Calculated properties

Compound  Symmetry  System  Method  Remark  Result
Na2SnCl4F2  C2/m, No. 12  -  SG4  -  mean electronic relative permittivity 2.721; long-wavelength refractive index (mean over directions) 1.650
scandium silver tungsten oxide (ScAgW2O8)  I-4m2, No. 119  P = 7.5 GPa  LDA  doubtful  mean electronic relative permittivity 4.820; long-wavelength refractive index (mean over directions) 2.195
Na2TlInF6  R3  +3% shear strain between [0001] and [11-20]  r2SCAN+D4  -  mean electronic relative permittivity 2.358; long-wavelength refractive index (mean over directions) 1.536
SrCaO4  C2/m  -  r2SCAN+D3(BJ)  -  mean electronic relative permittivity 3.162; long-wavelength refractive index (mean over directions) 1.778
Rb2Se  Fdd2  -  PBEsol  -  mean electronic relative permittivity 3.711; long-wavelength refractive index (mean over directions) 1.926; lowest optical phonon at the zone centre (negative if imaginary) 16.88 cm⁻¹
SiC3N4  Pm  -  PBEsol  -  mean electronic relative permittivity 5.854; long-wavelength refractive index (mean over directions) 2.420
cadmium indium tin oxide (CdIn2SnO6)  R3, No. 146  uniaxial strain ∥ [1-100]: +3%  PBEsol  doubtful  mean electronic relative permittivity 5.238; long-wavelength refractive index (mean over directions) 2.289
Rb2Mg2H4ClF  I4/mmm, No. 139  -  r2SCAN  -  mean electronic relative permittivity 3.043; long-wavelength refractive index (mean over directions) 1.744; birefringence (extraordinary less ordinary index) -0.066
rubidium iridium telluride (RbIrTe2)  P63/mmc, No. 194  -  PBEsol  doubtful  mean electronic relative permittivity 12.97; long-wavelength refractive index (mean over directions) 3.602
AuBi3O6  P2/m  -  PBEsol  doubtful  mean electronic relative permittivity 7.162; long-wavelength refractive index (mean over directions) 2.676
InOF  P21/c  -  r2SCAN+D4  doubtful  mean electronic relative permittivity 3.492; long-wavelength refractive index (mean over directions) 1.869
Zn5S3SeTe  Imm2, No. 44  -  r2SCAN+D3(BJ)  -  mean electronic relative permittivity 6.162; long-wavelength refractive index (mean over directions) 2.482
Mg2Zn2STe3  Cm, No. 8  -  PBEsol  doubtful  mean electronic relative permittivity 6.825; long-wavelength refractive index (mean over directions) 2.612
Sc3In3AlGaN8  P2/m, No. 10  -  r2SCAN  -  mean electronic relative permittivity 8.068; long-wavelength refractive index (mean over directions) 2.841
cadmium lead tin sulfide (Cd2Pb2SnS5)  R3m, No. 160  -  r2SCAN  doubtful  mean electronic relative permittivity 12.33; long-wavelength refractive index (mean over directions) 3.511
Ga5AlP2As4  R3, No. 146  -  PBEsol  doubtful  mean electronic relative permittivity 11.46; long-wavelength refractive index (mean over directions) 3.385